compound & case & functional & remark & result \\
\hline
gaseous Co(dmae)3 & dmae: 2-dimethylaminoethoxo & PBE0-D3(BJ) & a ground state's spin is unsure & shortest Co-O bond length (center to ligand) 1.824 angstrom; r_max(Co–O), central atom to ligand 1.920 angstrom; shortest Co-N bond length (center to ligand) 1.977 angstrom; r_max(Co–N), central atom to ligand 4.355 angstrom; partial charge on the central Co from IAO population analysis 1.37 e; net atomic charge of the central cobalt atom by Bader partitioning 1.47 e \\
electron-impact cracking of CoBr(CO) gas to CoBr⁺ + CO + 2e⁻ & - & PBE0-D3(BJ)//ωB97X-D3(BJ) & not checked against measurements & 0 K thermochemical limit for the reaction 10.36 eV \\
surface-hydroxylated m-ZrO2(-111) (4.5 OH_br/nm²) & O atom (in C4H13N2OZr; bonded to H and Zr, and to Zr of the surface) of the adsorbed product of the step O-Zr(NMe2)3* + H2O → O-Zr(NMe2)2(OH)* + HNMe2 (earlier: Zr(NMe2)4 binds at O-H and loses NMe2 as HNMe2), surface coverage 0.75 nm⁻² & r2SCAN+rVV10 & the product may have lower forms & length of the O–H bond 0.96 angstrom; length of the O–Zr bond 2.12 angstrom; oxygen–zirconium bond distance to the surface 2.22 angstrom; z coordinate relative to the highest non-hydrogen atom of the slab without adsorbate 0.9 angstrom \\
bare Rh(111) & C atom (in C2H5; bonded to 2 H and C, and to 2 Rh of the surface) of reacted ZnEt2 (split into C2H5Zn (on Rh) and C2H5 (on Rh)), coverage 1.01 per nm² & PBEsol ΔSCF on r2SCAN+rVV10 geometries & its lab check passed, but had no case like this; other products may be lower & C 1s binding energy (referenced to the Fermi level, calibrated to one measured line) 284.00 eV \\
interstitial O in amorphous In-Zn-O with an In/Zn atomic ratio of 1/5 & site geometry at q = 0: peroxide, O(1)–Zn 2.05 Å, O(1)–In 2.39 Å, O(2)–Zn 2.03, 2.22 Å & DD-PBE0 & a learned potential made the glass; not checked against measurements, and a related check on crystals missed; one site in one model & (0/-2) charge transition level below the CBM 0.72 eV; (0/-2) charge transition level above the VBM 1.91 eV \\
dissociative electron attachment to gas-phase SeH(NH2) forming NH2⁻ and SeH & - & PBE0-D3(BJ)//ωB97X-D3(BJ) & not checked against measurements & 0 K thermochemical limit for the reaction 1.79 eV \\
diffusion of the Al self-interstitial along the coincidence interface of Al3Sc(111) with O-terminated α-quartz SiO2(0001) & matched at 3:4 surface cells, rotated by 30°, SiO2 strained by 1.7% and 1.7% & PBEsol & the same calculation in r2SCAN missed its lab check; an idealized interface; a lower structure may exist & migration activation energy Ea,m parallel to [10-1] 1.31 eV; migration activation energy Ea,m parallel to [-12-1] 1.31 eV; lowest-direction migration energy relative to bulk 1.27 eV; migration barrier in the easiest direction minus the bulk's, plus the segregation energy -1.59 eV \\
aq. H2O2 oxidation of SiH(GeH3)2-GeH3 (Si-Ge bond, SiGe cluster model) & oxidation in a single elementary step, 1 molar etchant, 3 more waters included explicitly & B3LYP-D4/C-PCM & this method missed its lab check; ωB97M-V's barriers for Ge and SiGe are far above those from measured etch rates & free energy difference at 25 °C between the two points that fix the ωB97M-V barrier (upper minus lower) 128.9 kJ mol⁻¹ \\